Calculated properties

rev-vdW-DF2 predicts that the band of the bend of SiH bonded to three Si (2 modes per cell) at the reacting site after the step NH3(g) → NH2* + H* (at the two atoms of one dimer (bare Si and bare Si)) on clean, 2×1-reconstructed (001) face of silicon (simulation cell of 2.4 nm²) (remark: not checked against measurements; the product may have lower forms) has an infrared intensity (per cell, field normal to the surface) of 0.3 km/mol.
rev-vdW-DF2 gives the band of the Si-O stretch of OH bonded to Si (mixed with the motion of the slab's own bonds; one mode per cell) at the reacting site before the step O-H* + HfCl4 → O-HfCl3* + HCl on dried amorphous SiO2 surface exposing strained silicon atoms and bearing 1.4 free OH groups per square nanometer (simulation cell of 1.5 nm²) (remark: not checked against measurements; one small patch, and a learned potential made the glass) an infrared intensity (per cell, field normal to the surface) of 13 km/mol.